Simulation summary

We ran PBE on a neutral vacancy on the As sublattice (next to 4 P) in a sheet of As4P3Br3 (30 atoms per supercell) and found that its calculated widest gap near the Fermi level is 1.002 eV and its calculated gap between filled and empty levels is 0.000 eV.